Computed values

Sc2S2Se (Immm), +1.5% [001]/[100] shear strain; hybrid DFT (HSE06); ⟨dNN⟩ 2.577 Å; minimum distance from Se to its nearest neighbors 2.680 Å; longest Se–neighbour distance in the first coordination sphere 2.716 Å
Al2Ga2As3Sb (R3m), in the unit cell of Ga2Al2P3Sb; PET-MAD-S 1.6 (machine-learned potential); shear modulus (VRH average) 36.95 GPa; Young's modulus E in the Hill approximation 97.32 GPa; stiffness matrix element C11 143.9 GPa; stiffness matrix element C12 63.33 GPa; stiffness matrix element C13 55.14 GPa; stiffness matrix element C33 162.7 GPa
MgBa2SeO6 (Fm-3m), (001) in-plane biaxial strain of -2.4%; DFT (PBEsol); median photon energy of the optical transitions 9.319 eV; strain energy per atom 10.90 meV/atom; mean in-plane stress (negative in compression) -5.877 GPa
Sn2PdLa (P4/nmm); optPBE-vdW; density of states N(E) averaged over approximately EF ± 0.2 eV 0.676 states/eV per atom